{"compound": "amorphous In-Ga-Zn-O (In:Ga:Zn = 4:2:3)", "system": "Ga atom (bonded to 4 O; 3.78 Å from the defect) at interstitial H (charge +1; as a hydroxyl; nearest metals Zn at 2.5 Å, In at 2.6 Å, Ga at 2.6 Å, In at 3.3 Å and Ga at 3.4 Å)", "method": "LAK on r2SCAN geometries", "remark": "such values missed their lab check; a learned potential made the glass; includes a lasting rearrangement of the glass", "C_Q(⁷¹Ga) [MHz]": 13.4}
{"compound": "InGaZnO4 in a low-density amorphous state at 5.53 g/cm³", "system": "Ga atom (bonded to 5 O; 3.77 Å from the defect) at interstitial H (charge -1; as a hydroxyl; nearest metals Zn at 2.5 Å, Zn at 2.5 Å, In at 2.6 Å, Ga at 2.7 Å and Ga at 2.9 Å)", "method": "HSE06 on r2SCAN geometries", "remark": "such values missed their lab check; a learned potential made the glass; metals trap two of the electrons, and in HSE06 such forms are almost never as stable as charge +1", "C_Q(⁷¹Ga) [MHz]": 21.1}
{"compound": "amorphous In-Ga-Zn-O (In:Ga:Zn = 1:3:2)", "system": "Ga atom (bonded to 4 O; 3.21 Å from the defect) at interstitial H (charge -1; as H on metal; nearest metals Zn at 1.8 Å, In at 1.9 Å, Ga at 2.7 Å, In at 3.2 Å and Ga at 3.2 Å)", "method": "r2SCAN", "remark": "such values missed their lab check; a learned potential made the glass; usually not the lowest form at this charge", "C_Q(⁷¹Ga) [MHz]": -16.2, "quadrupolar asymmetry parameter η_Q": 0.25}
{"compound": "amorphous In-Ga-Zn oxide (In:Ga:Zn = 2:1:3)", "system": "Ga atom (bonded to 5 O at 1.88 to 2.01 Å), defect-free, quenched sample 1", "method": "LAK on r2SCAN geometries", "remark": "such values missed their lab check; a learned potential made the glass", "C_Q(⁷¹Ga) [MHz]": 22.3}
{"compound": "amorphous ternary oxide containing gallium and zinc in a mole ratio of 2 to 1", "system": "Ga atom (neighbours O at 1.83, 1.84, 1.86 and 1.92 Å; nearest metal Zn at 2.95 Å; 2.43 Å from the defect) at interstitial H (charge +1; as a hydroxyl; nearest metals Ga at 2.4 Å, Zn at 2.5 Å, Ga at 2.7 Å, Ga at 2.8 Å and Zn at 2.8 Å)", "method": "HSE06 on r2SCAN geometries", "remark": "such values missed their lab check; a learned potential made the glass; the sign means little, as η is near 1", "C_Q(⁷¹Ga) [MHz]": -20.5, "quadrupolar asymmetry parameter η_Q": 0.98}
{"compound": "amorphous In-Ga-Zn-O (In:Ga:Zn = 1:2:1)", "system": "Ga atom (bonded to 5 O; 3.72 Å from the defect) at interstitial H (charge -1; as a hydroxyl; nearest metals Ga at 2.4 Å, In at 2.5 Å, Ga at 3.0 Å, In at 3.3 Å and Ga at 3.3 Å)", "method": "LAK on r2SCAN geometries", "remark": "such values missed their lab check; a learned potential made the glass; metals trap two of the electrons, and in HSE06 such forms are almost never as stable as charge +1; includes a lasting rearrangement of the glass", "C_Q(⁷¹Ga) [MHz]": -21.9}
{"compound": "amorphous In-Ga-Zn-O (In:Ga:Zn = 3:1:2)", "system": "Ga atom (bonded to 4 O; 3.05 Å from the defect) at interstitial H (charge -1; as H on metal; nearest metals Ga at 1.7 Å, In at 1.9 Å, Zn at 2.2 Å, Ga at 3.0 Å and In at 3.4 Å)", "method": "HSE06 on r2SCAN geometries", "remark": "such values missed their lab check; a learned potential made the glass; the structure isn't a minimum in HSE06; usually not the lowest form at this charge", "C_Q(⁷¹Ga) [MHz]": 18.5}
{"compound": "amorphous ternary oxide containing indium and gallium in a mole ratio of 1 to 5", "system": "Ga atom (bonded to 4 O at 1.81 to 1.88 Å) (the higher in coupling of 2 such), defect-free, quenched sample 2", "method": "r2SCAN with semicore states", "remark": "such values missed their lab check; a learned potential made the glass", "C_Q(⁷¹Ga) [MHz]": -14.0}
{"compound": "amorphous In-Ga-Zn oxide (In:Ga:Zn = 2:3:1)", "system": "Ga atom (bonded to 5 O at 1.86 to 2.13 Å), defect-free, quenched sample 1", "method": "HSE06 on r2SCAN geometries", "remark": "such values missed their lab check; a learned potential made the glass", "C_Q(⁷¹Ga) [MHz]": -22.1}
{"compound": "amorphous In-Ga-Zn oxide (In:Ga:Zn = 2:1:1)", "system": "Ga atom (bonded to 4 O; 3.89 Å from the defect) at an O vacancy holding one H (charge +1; as H on metal; the missing O was bonded to 4 In; nearest metals In at 2.0 Å, In at 2.3 Å, In at 2.5 Å, In at 2.7 Å and In at 3.6 Å)", "method": "HSE06 on r2SCAN geometries", "remark": "such values missed their lab check; a learned potential made the glass", "C_Q(⁷¹Ga) [MHz]": 21.7}
{"compound": "glassy Ga2O3", "system": "Ga atom (bonded to 5 O; 2.55 Å from the defect) at interstitial H (charge -1; as a hydroxyl; nearest metals Ga at 2.4 Å, Ga at 2.6 Å, Ga at 2.7 Å, Ga at 2.8 Å and Ga at 2.9 Å)", "method": "HSE06 on r2SCAN geometries", "remark": "such values missed their lab check; a learned potential made the glass; metals trap two of the electrons, and in HSE06 such forms are almost never as stable as charge +1; includes a lasting rearrangement of the glass", "C_Q(⁷¹Ga) [MHz]": 6.1}
{"compound": "amorphous In-Ga-Zn-O (In:Ga:Zn = 1:4:1)", "system": "Ga atom (bonded to 4 O; 3.88 Å from the defect) at interstitial H (charge +1; as a hydroxyl; nearest metals In at 2.5 Å, In at 2.7 Å, Ga at 3.0 Å, In at 3.2 Å and In at 3.3 Å)", "method": "HSE06 on r2SCAN geometries", "remark": "such values missed their lab check; a learned potential made the glass", "C_Q(⁷¹Ga) [MHz]": -19.0}
{"compound": "amorphous In-Ga-Zn-O (In:Ga:Zn = 2:1:2)", "system": "Ga atom (bonded to 4 O; 3.14 Å from the defect) at an O vacancy (charge +2; the missing O was bonded to 2 In and 1 Zn; nearest metals In at 2.3 Å, In at 2.4 Å, Zn at 2.8 Å, In at 2.8 Å and In at 3.1 Å)", "method": "HSE06 on r2SCAN geometries", "remark": "such values missed their lab check; a learned potential made the glass", "C_Q(⁷¹Ga) [MHz]": -10.2}
{"compound": "amorphous In-Ga-Zn-O (In:Ga:Zn = 1:1:2)", "system": "Ga atom (bonded to 4 O at 1.81 to 1.89 Å), defect-free, quenched sample 4", "method": "HSE06 on r2SCAN geometries", "remark": "such values missed their lab check; a learned potential made the glass", "C_Q(⁷¹Ga) [MHz]": 21.2}
{"compound": "amorphous ternary oxide containing gallium and zinc in a mole ratio of 5 to 1", "system": "Ga atom (bonded to 5 O; to 4 O without the defect; 3.09 Å from the defect) at interstitial H (charge +1; as a hydroxyl; nearest metals Ga at 2.3 Å, Ga at 2.4 Å, Ga at 2.5 Å, Ga at 2.5 Å and Ga at 3.1 Å)", "method": "LAK on r2SCAN geometries", "remark": "such values missed their lab check; a learned potential made the glass", "C_Q(⁷¹Ga) [MHz]": 9.4}
{"compound": "amorphous In-Ga-Zn-O (In:Ga:Zn = 3:1:1)", "system": "Ga atom (bonded to 4 O; 2.91 Å from the defect) at interstitial H (charge -1; as a hydroxyl; nearest metals Ga at 2.3 Å, In at 2.5 Å, In at 2.5 Å, In at 2.8 Å and Ga at 2.9 Å)", "method": "LAK on r2SCAN geometries", "remark": "such values missed their lab check; a learned potential made the glass; it may ionize in a larger cell; metals trap two of the electrons, and in HSE06 such forms are almost never as stable as charge +1; includes a lasting rearrangement of the glass; the sign means little, as η is near 1", "C_Q(⁷¹Ga) [MHz]": -15.2}
{"compound": "amorphous ternary oxide containing indium and gallium in a mole ratio of 1 to 1", "system": "Ga atom (neighbours O at 1.82, 1.86 and 1.96 Å; H at 1.61 Å; nearest metal Ga at 2.86 Å; 1.61 Å from the defect) at interstitial H (charge -1; as H on metal; nearest metals Ga at 1.6 Å, Ga at 2.0 Å, Ga at 2.8 Å, In at 3.2 Å and In at 3.2 Å)", "method": "LAK on r2SCAN geometries", "remark": "such values missed their lab check; a learned potential made the glass; usually not the lowest form at this charge", "C_Q(⁷¹Ga) [MHz]": 25.1, "quadrupolar asymmetry parameter η_Q": 0.75}
{"compound": "amorphous ternary oxide containing indium and gallium in a mole ratio of 3 to 1", "system": "Ga atom (bonded to 5 O; 3.20 Å from the defect) at interstitial H (charge +1; as a hydroxyl; nearest metals In at 2.4 Å, Ga at 2.6 Å, In at 2.7 Å, In at 2.9 Å and Ga at 3.2 Å)", "method": "HSE06 on r2SCAN geometries", "remark": "such values missed their lab check; a learned potential made the glass", "C_Q(⁷¹Ga) [MHz]": 23.7}
{"compound": "amorphous In-Ga-Zn-O (In:Ga:Zn = 4:1:1)", "system": "Ga atom (bonded to 5 O; 3.59 Å from the defect) at an O vacancy holding one H (charge -1; as H on metal; the missing O was bonded to 2 In, 1 Ga and 1 Zn; nearest metals Zn at 1.8 Å, In at 1.8 Å, Zn at 2.5 Å, In at 2.7 Å and In at 3.5 Å)", "method": "LAK on r2SCAN geometries", "remark": "such values missed their lab check; a learned potential made the glass; it may ionize in a larger cell; metals trap two of the electrons, and in HSE06 such forms are almost never as stable as charge +1", "C_Q(⁷¹Ga) [MHz]": 15.7}
{"compound": "amorphous In-Ga-Zn-O (In:Ga:Zn = 1:3:6)", "system": "Ga atom (neighbours O at 1.83, 1.85 and 1.90 Å; H at 1.57 Å; nearest metal Zn at 3.05 Å; 1.57 Å from the defect) at an O vacancy holding two H (charge +2; as one H on metal and a hydroxyl; the missing O was bonded to 1 In, 1 Ga and 1 Zn; nearest metals Ga at 2.1 Å, Zn at 2.5 Å, In at 2.7 Å, Zn at 3.3 Å and Ga at 3.5 Å)", "method": "HSE06 on r2SCAN geometries", "remark": "such values missed their lab check; a learned potential made the glass", "C_Q(⁷¹Ga) [MHz]": 20.9, "quadrupolar asymmetry parameter η_Q": 0.87}
{"compound": "amorphous In-Ga-Zn-O (In:Ga:Zn = 2:2:1)", "system": "Ga atom (bonded to 4 O at 1.82 to 1.92 Å), defect-free, quenched sample 5", "method": "HSE06 on r2SCAN geometries", "remark": "such values missed their lab check; a learned potential made the glass", "C_Q(⁷¹Ga) [MHz]": -20.3}
{"compound": "amorphous ternary oxide containing indium and gallium in a mole ratio of 2 to 1", "system": "Ga atom (bonded to 5 O at 1.87 to 2.32 Å), defect-free, quenched sample 2", "method": "LAK on r2SCAN geometries", "remark": "such values missed their lab check; a learned potential made the glass", "C_Q(⁷¹Ga) [MHz]": 22.4}
{"compound": "amorphous ternary oxide containing indium and gallium in a mole ratio of 1 to 2", "system": "Ga atom (bonded to 5 O; 3.90 Å from the defect) at interstitial H (charge -1; as H on metal; nearest metals Ga at 1.5 Å, Ga at 2.2 Å, Ga at 2.8 Å, Ga at 3.1 Å and Ga at 3.7 Å)", "method": "HSE06 on r2SCAN geometries", "remark": "such values missed their lab check; a learned potential made the glass; usually not the lowest form at this charge; includes a lasting rearrangement of the glass", "C_Q(⁷¹Ga) [MHz]": -20.9}